{"compound": "Be2Si2As3P", "space_group": "C2, No. 5", "method": "r²SCAN", "ΔE_f [eV atom⁻¹]": -0.33}
{"compound": "Hf3C2", "space_group": "Fddd, No. 70", "method": "r²SCAN", "ΔE_f [eV atom⁻¹]": -0.93}
{"compound": "Ba3CoO5", "space_group": "Pnma, No. 62", "method": "r²SCAN", "ΔE_f [eV atom⁻¹]": -2.39}
{"compound": "Au2InAlSe4", "space_group": "I-4, No. 82", "method": "r2SCAN+rVV10", "ΔE_f [eV atom⁻¹]": -0.43}
{"compound": "TiTa4Nb4", "space_group": "I4/mmm, No. 139", "method": "r2SCAN+rVV10", "ΔE_f [eV atom⁻¹]": 0.02}
{"compound": "ScGe2", "space_group": "Cmcm", "method": "r²SCAN", "ΔE_f [eV atom⁻¹]": -0.58}
{"compound": "Ag2HgSiSe4", "space_group": "I-4, No. 82", "method": "HSE06+D3", "ΔE_f [eV atom⁻¹]": -0.32}
{"compound": "NaLa(CO3)2", "space_group": "Pmc21, No. 26", "method": "HSE", "ΔE_f [eV atom⁻¹]": -2.21}
{"compound": "irarsite (IrAsS)", "space_group": "P213", "method": "r²SCAN", "ΔE_f [eV atom⁻¹]": -0.70}
{"compound": "BaPdS2", "space_group": "Cmcm, No. 63", "method": "r2SCAN+rVV10", "ΔE_f [eV atom⁻¹]": -1.45}
{"compound": "VZn6", "space_group": "R-3, No. 148", "method": "r2SCAN+rVV10", "ΔE_f [eV atom⁻¹]": 0.03}
{"compound": "Be15NiO16", "space_group": "P1", "method": "r²SCAN", "ΔE_f [eV atom⁻¹]": -2.81}
{"compound": "Sc9Sb5O5", "space_group": "P4/n", "method": "r2SCAN+rVV10", "ΔE_f [eV atom⁻¹]": -2.32}
{"compound": "TaV2", "space_group": "P63/mmc, No. 194", "system": "no spin", "method": "r2SCAN+rVV10", "ΔE_f [eV atom⁻¹]": -0.14}
{"compound": "CuCdVO4", "space_group": "Cmcm, No. 63", "method": "r²SCAN", "ΔE_f [eV atom⁻¹]": -1.80}
{"compound": "pyrochlore yttrium hafnate", "space_group": "Fd-3m, No. 227", "method": "r²SCAN", "ΔE_f [eV atom⁻¹]": -3.83}
{"compound": "Ba2Lu2O5", "space_group": "Ima2, No. 46", "method": "r²SCAN", "ΔE_f [eV atom⁻¹]": -3.37}
{"compound": "defect chalcopyrite zinc thiogallate", "method": "r2SCAN+rVV10", "ΔE_f [eV atom⁻¹]": -0.89}
{"compound": "yavapaiite-type BaMo(PO4)2", "method": "r²SCAN", "ΔE_f [eV atom⁻¹]": -2.60}
{"compound": "Ni5Si3", "space_group": "P63/mcm, No. 193", "method": "r²SCAN", "ΔE_f [eV atom⁻¹]": -0.48}
{"compound": "trimanganese silicide (Mn3Si)", "space_group": "I4/mmm, No. 139", "method": "r²SCAN", "ΔE_f [eV atom⁻¹]": -0.28, "lab value": "Mn3Si (Fm-3m): formation enthalpy = -137 kJ/mol (298 K)"}
{"compound": "TaNb2W2", "space_group": "Cmcm, No. 63", "method": "GGA-PBEsol", "ΔE_f [eV atom⁻¹]": -0.05}
{"compound": "NbPdSi", "space_group": "Pnma, No. 62", "method": "r²SCAN", "ΔE_f [eV atom⁻¹]": -0.71}
{"compound": "YRh3As", "space_group": "I4mm, No. 107", "method": "r²SCAN", "ΔE_f [eV atom⁻¹]": -0.78}
{"compound": "NiAs-type CuSn", "space_group": "P63/mmc", "method": "r2SCAN+rVV10", "ΔE_f [eV atom⁻¹]": -0.02}
{"compound": "SiAs4Se8", "space_group": "F-43m, No. 216", "method": "HSE06+D3", "ΔE_f [eV atom⁻¹]": -0.16}
{"compound": "HgBeS2", "space_group": "I-42d, No. 122", "method": "r2SCAN+rVV10", "ΔE_f [eV atom⁻¹]": -0.70}
{"compound": "HfTaRe2", "space_group": "Fm-3m, No. 225", "method": "r²SCAN", "ΔE_f [eV atom⁻¹]": -0.45}
{"compound": "CuAlSiTe4", "space_group": "I-4, No. 82", "method": "HSE06+D3", "ΔE_f [eV atom⁻¹]": -0.27}
{"compound": "Sr7MnSn8F48", "space_group": "Fm-3m, No. 225", "method": "r2SCAN0", "ΔE_f [eV atom⁻¹]": -3.33}
{"compound": "Ni7P4", "space_group": "P-6m2, No. 187", "method": "r²SCAN", "ΔE_f [eV atom⁻¹]": -0.42}
{"compound": "cubic perovskite lead hafnate", "method": "r2SCAN+rVV10", "ΔE_f [eV atom⁻¹]": -2.77}